TaTiVB<sub>3</sub> (Imm2, no. 44)
functional: r2SCAN
formation energy per atom: -0.5 eV per atom

NiCoTa<sub>4</sub> (Cccm, no. 66)
functional: EAM (force field)
volume: 16 Å3/atom

CuCoAgW (F-43m, no. 216)
functional: MACE-MPA-0 (machine-learned potential)
min. optical phonon freq. at Γ (imag. as negative): 98.23 1/cm

Sn<sub>2</sub>Pd<sub>7</sub>InAu<sub>2</sub> (Cm, no. 8), 20 GPa
functional: r2SCAN
electronic density of states near the Fermi level (within about 0.4 eV): 0.349 states/eV per atom